interfacial diffusion of Si at the Ru(0001)/TiN(111) coincidence interface with Ti-terminated TiN, domain-matched at 16:13 surface unit cells, 13.9° twist, TiN carrying strains of 0.3% and 0.3% by DFT-PBEsol (remark: the same calculation in r2SCAN missed its lab check; an idealized interface) → Em of the Si–vacancy complex on Ru sites, ∥ [21̄1̄0] 2.14 eV, Em of the Si–vacancy complex on Ru sites, ∥ [011̄0] 2.14 eV
Si diffusion along the (21-31) twin boundary in hcp Ru by RPBE (remark: the same calculation in r2SCAN missed its lab check) → Em of the Si–vacancy complex on Ru sites, ∥ [1̄21̄3̄] 1.30 eV, migration barrier of the pair of substitutional Si and a vacancy on Ru sites (in the plane, perpendicular to [-12-1-3]) 1.81 eV, silicon interstitial or interstitialcy migration barrier in the [1̄21̄3̄] direction 1.60 eV, migration barrier of the Si interstitial or interstitialcy (in the plane, perpendicular to [-12-1-3]) 2.03 eV